First-principles data

We ran PBEsol on ordered Si₀.₅Ge₀.₅ [#156] ((101̄0)-plane biaxial strain: +2%) and found that its unit cell dimension c is 9.810 Å, its volumetric mass density is 3.783 g cm⁻³, its mean nearest-neighbor separation is 2.409 Å, its shortest center-to-vertex distance in the Si coordination polyhedron is 2.388 Å, its distance from Si to its farthest first-shell neighbor is 2.443 Å and its (101̄0) out-of-plane strain is -0.993 %.